Q: What does HSEsol give for Co$_2$Fe$_2$MnPd (P4mm, No. 99)?
A: The net magnetic moment μ is 2.39 μB/atom.

Q: What does GGA-PBEsol give for CeFeGa$_2$ (Cmcm, No. 63)?
A: The E$_f$ is -0.36 eV per atom.